Ag2GaGeTe4 (space group I-4), neutral vacancy on the Ga sublattice (V_Ga), 32-atom cell | DFT-LDA | D(E) averaged from about 0.4 eV below to about 0.4 eV above EF 0.276 states/eV per atom
PtTe (space group R-3m), substitutional Cr on the Pt site (Cr_Pt), 1 in 14 | rVV10 | D(E) averaged from about 0.4 eV below to about 0.4 eV above EF 0.549 states/eV per atom | degree of spin polarisation around EF 3.64 % | total spin moment per cell 2.597 μB | largest on-site spin moment 2.755 μB
W5Si3 (space group C2/c) | HSE12s | D(E) averaged from about 0.4 eV below to about 0.4 eV above EF 0.482 states/eV per atom
AuBi2As (space group R3m) | optPBE-vdW | D(E) averaged from about 0.4 eV below to about 0.4 eV above EF 0.436 states/eV per atom